First-principles data

- cubic cadmium sulfide (F-43m), Pt_Cd center: DFT (r2SCAN) minimum Pt–S interatomic distance in charge state 0 2.38 Å, platinum displacement from the lattice site in the 0 charge state 0.27 Å, minimum Pt–S interatomic distance in charge state -1 2.31 Å, platinum displacement from the lattice site in the -1 charge state 0.85 Å